Computed values

PET-OMat-S (machine-learned potential) gives Co5Ge4HfPd (Amm2) a volume per atom of 13.6 Å³/atom. PET-OMat-S (machine-learned potential) gives CeIn3Y2 (P4/mmm) a volume per atom of 26.9 Å³/atom.